Simulation summary

Ga2TeSe (space group P3m1), 2D sheet, 1 ML / r²SCAN+D3(BJ) (remark: doubtful) / VBM depth below vacuum 5.34 eV
BiSbSe2Te (space group R3m), 2D sheet, 2L / r²SCAN+D4 / VBM depth below vacuum 5.62 eV
ZrTeS4, Te_Zr⁰ center in a sheet, 36-atom simulation cell / PBEsol / VBM depth below vacuum 6.08 eV
Hg3Zn2Te5 (space group C2), (100) surface, 10.0 Å film / r²SCAN+D3(BJ) / VBM depth below vacuum 5.48 eV
SnGeSeTe (space group R3m), (11-20) surface plane, 10.5 Å thick film / r2SCAN / VBM depth below vacuum 4.78 eV
CuAlTe2 (space group Pm), sheet, 1 layer / HISS / VBM depth below vacuum 5.35 eV
SrHN (space group I4mm), (110) surface plane, 15.9 Å thick film / rev-vdW-DF2 / VBM depth below vacuum 2.58 eV
Cs2VOF5 (space group I4mm), (100) surface, 12.4 Å film / optPBE-vdW / VBM depth below vacuum 7.73 eV